Simulation summary

Within hybrid DFT (HSE06), O vacancy in amorphous In–Ga–Zn–O with a cation ratio In:Ga:Zn of 5:1:3 (168-atom sample no. 2) (remark: a learned potential made the glass; not checked against measurements; corrected for the glass's own relaxation) is found to have a percolation threshold energy for long-range hopping above the most stable site, charge state +2 of 1.54 eV.
H interstitial in amorphous In-Ti-O (In:Ti = 5:1) (155-atom sample no. 5) was studied in DFT (r2SCAN) (remark: a learned potential made the glass; the activation energy is too high, to judge by measurements on In-Ga-Zn oxides), where its percolation threshold energy for long-range hopping above the most stable site, charge state +1 equals 1.32 eV.
Within hybrid DFT (HSE06), H interstitial in amorphous Sn-Zn-O (Sn:Zn = 1:1) (155-atom sample no. 5) (remark: a learned potential made the glass; the activation energy is too high, to judge by measurements on In-Ga-Zn oxides) is found to have a percolation threshold energy for long-range hopping above the most stable site, charge state +1 of 1.24 eV.
H interstitial in amorphous In-Sn-Zn-O (In:Sn:Zn = 4:1:1) (mean over samples) was studied in hybrid DFT (HSE06) (remark: a learned potential made the glass; the activation energy is too high, to judge by measurements on In-Ga-Zn oxides), where its percolation threshold energy for long-range hopping above the most stable site, charge state +1 equals 1.35 eV.
H interstitial in amorphous In-Sn-Zn-O (In:Sn:Zn = 1:1:1) (mean over samples) was studied in DD-PBE0 (remark: a learned potential made the glass; the activation energy is too high, to judge by measurements on In-Ga-Zn oxides), where its percolation threshold energy for long-range hopping above the most stable site, charge state +1 equals 1.44 eV.
Within DFT (r2SCAN), H interstitial in amorphous In-Si-O (In:Si = 5:1) (155-atom sample no. 2) (remark: a learned potential made the glass; the activation energy is too high, to judge by measurements on In-Ga-Zn oxides) is found to have a percolation threshold energy for long-range hopping above the most stable site, charge state +1 of 1.18 eV.
Within DD-PBE0, interstitial H in amorphous In2O3 (in cells of 150 atoms) (150-atom sample no. 1) (remark: a learned potential made the glass; the activation energy is too high, to judge by measurements on In-Ga-Zn oxides) is found to have a percolation threshold energy for long-range hopping above the most stable site, charge state +1 of 1.28 eV.